Calculated properties

Q: What does r²SCAN + dilute-defect thermodynamics give for CuAl (C2/m) (0.2 at.% excess Al, cell with β = 125°) (remark: this method missed its lab check on diffusion in compounds; a lower path may exist)?
A: The Q_eff ∥ b (300 °C, Al antisite-vacancy pair, formation + migration) is 1.52 eV and the Q_eff ∥ b (300 °C, Cu antisite-vacancy pair, formation + migration) is 3.37 eV.

Task: estimate the PBE0-D3(BJ)//ωB97X-D3(BJ) result for the gas-phase dissociation SiMe2(NC4H8) → SiMe2 + NC4H8 (ligand: pyrrolidino) (remark: not checked against measurements).
Answer: bond dissociation energy (BDE) at 0 K 2.93 eV